First-principles data

BaAlSi5O2N7 in P1, at 600 K by DFT-r2SCAN → ω at 50% κ<sub>ph</sub> accumulation (100 nm grains) 220 1/cm, ω at 90% κ<sub>ph</sub> accumulation (100 nm grains) 539 1/cm
Sr2YMnS5 in Cmc21, at 600 K by DFT-r2SCAN → ω at 50% κ<sub>ph</sub> accumulation (100 nm grains) 50 1/cm, ω at 90% κ<sub>ph</sub> accumulation (100 nm grains) 141 1/cm
orthorhombic MgHgS<sub>2</sub> in #33, at a temperature of 300 K by DFT-r2SCAN → ω at 50% κ<sub>ph</sub> accumulation (100 nm grains) 44 1/cm, ω at 90% κ<sub>ph</sub> accumulation (100 nm grains) 257 1/cm
trigonal CaPdSeO<sub>6</sub> in #149, at a temperature of 300 K by DFT-r2SCAN → ω at 50% κ<sub>ph</sub> accumulation (100 nm grains) 111 1/cm, ω at 90% κ<sub>ph</sub> accumulation (100 nm grains) 238 1/cm
monoclinic Ba<sub>2</sub>CaGa<sub>2</sub>P<sub>4</sub> in #12, at a temperature of 300 K by r2SCAN+rVV10 → ω at 50% κ<sub>ph</sub> accumulation (100 nm grains) 59 1/cm, ω at 90% κ<sub>ph</sub> accumulation (100 nm grains) 166 1/cm
cubic HgIr<sub>2</sub>S<sub>4</sub> in #227, at a temperature of 300 K by DFT-r2SCAN → ω at 50% κ<sub>ph</sub> accumulation (100 nm grains) 89 1/cm, ω at 90% κ<sub>ph</sub> accumulation (100 nm grains) 164 1/cm
orthorhombic Fe<sub>2</sub>WO<sub>6</sub> in #60, at a temperature of 300 K by r2SCAN+U → ω at 50% κ<sub>ph</sub> accumulation (100 nm grains) 78 1/cm, ω at 90% κ<sub>ph</sub> accumulation (100 nm grains) 248 1/cm
monoclinic Sr<sub>2</sub>Mn<sub>2</sub>SnO<sub>8</sub> in #12, at a temperature of 600 K by r2SCAN+U → ω at 50% κ<sub>ph</sub> accumulation (100 nm grains) 82 1/cm, ω at 90% κ<sub>ph</sub> accumulation (100 nm grains) 268 1/cm
rhombohedral In<sub>2</sub>Se<sub>3</sub> in #167, at a temperature of 600 K by r2SCAN+rVV10 → ω at 50% κ<sub>ph</sub> accumulation (100 nm grains) 43 1/cm, ω at 90% κ<sub>ph</sub> accumulation (100 nm grains) 121 1/cm
CaAg2P4O12 in P4/nbm, at 600 K by DFT-r2SCAN → ω at 50% κ<sub>ph</sub> accumulation (100 nm grains) 110 1/cm, ω at 90% κ<sub>ph</sub> accumulation (100 nm grains) 639 1/cm
rhombohedral Zn<sub>2</sub>GeO<sub>4</sub>, at a temperature of 300 K by DFT-r2SCAN → ω at 50% κ<sub>ph</sub> accumulation (100 nm grains) 59 1/cm, ω at 90% κ<sub>ph</sub> accumulation (100 nm grains) 137 1/cm
Ca2AsI in R-3m, at 600 K by r2SCAN+rVV10 → ω at 50% κ<sub>ph</sub> accumulation (100 nm grains) 61 1/cm, ω at 90% κ<sub>ph</sub> accumulation (100 nm grains) 180 1/cm
rhombohedral ScZr<sub>3</sub>F<sub>15</sub> in #167, at a temperature of 600 K by DFT-r2SCAN → ω at 50% κ<sub>ph</sub> accumulation (100 nm grains) 83 1/cm, ω at 90% κ<sub>ph</sub> accumulation (100 nm grains) 259 1/cm
Rb2Pd3S4 in Fmmm, at 300 K by DFT-r2SCAN → ω at 50% κ<sub>ph</sub> accumulation (100 nm grains) 89 1/cm, ω at 90% κ<sub>ph</sub> accumulation (100 nm grains) 159 1/cm
BaGa4O7 in Pmn21, at 600 K by DFT-r2SCAN → ω at 50% κ<sub>ph</sub> accumulation (100 nm grains) 69 1/cm, ω at 90% κ<sub>ph</sub> accumulation (100 nm grains) 366 1/cm
CaMg2VF8 in Cmmm, at 600 K by r2SCAN+U → ω at 50% κ<sub>ph</sub> accumulation (100 nm grains) 120 1/cm, ω at 90% κ<sub>ph</sub> accumulation (100 nm grains) 299 1/cm
orthorhombic La<sub>4</sub>O<sub>4</sub>Se<sub>2</sub>S in #38, at a temperature of 600 K by DFT-r2SCAN → ω at 50% κ<sub>ph</sub> accumulation (100 nm grains) 74 1/cm, ω at 90% κ<sub>ph</sub> accumulation (100 nm grains) 345 1/cm
cubic Ca<sub>2</sub>AuAs in #225, at a temperature of 300 K by DFT-r2SCAN → ω at 50% κ<sub>ph</sub> accumulation (100 nm grains) 109 1/cm, ω at 90% κ<sub>ph</sub> accumulation (100 nm grains) 189 1/cm
trigonal SmCrTeO<sub>6</sub> in #163, at a temperature of 600 K by r2SCAN+U → ω at 50% κ<sub>ph</sub> accumulation (100 nm grains) 83 1/cm, ω at 90% κ<sub>ph</sub> accumulation (100 nm grains) 331 1/cm
YMoN3 in Ama2, at 300 K by DFT-r2SCAN → ω at 50% κ<sub>ph</sub> accumulation (100 nm grains) 95 1/cm, ω at 90% κ<sub>ph</sub> accumulation (100 nm grains) 313 1/cm
trigonal Ba<sub>3</sub>Hf<sub>2</sub>TiO<sub>9</sub> in #164, at a temperature of 600 K by DFT-r2SCAN → ω at 50% κ<sub>ph</sub> accumulation (100 nm grains) 98 1/cm, ω at 90% κ<sub>ph</sub> accumulation (100 nm grains) 291 1/cm
monoclinic MnPSe<sub>4</sub> in #12, at a temperature of 600 K by r2SCAN+rVV10 → ω at 50% κ<sub>ph</sub> accumulation (100 nm grains) 64 1/cm, ω at 90% κ<sub>ph</sub> accumulation (100 nm grains) 136 1/cm
monoclinic AuAlTe in #12, at a temperature of 600 K by r2SCAN+rVV10 → ω at 50% κ<sub>ph</sub> accumulation (100 nm grains) 35 1/cm, ω at 90% κ<sub>ph</sub> accumulation (100 nm grains) 83 1/cm
hexagonal NaNd<sub>3</sub>GeS<sub>7</sub> in #173, at a temperature of 300 K by DFT-r2SCAN → ω at 50% κ<sub>ph</sub> accumulation (100 nm grains) 45 1/cm, ω at 90% κ<sub>ph</sub> accumulation (100 nm grains) 123 1/cm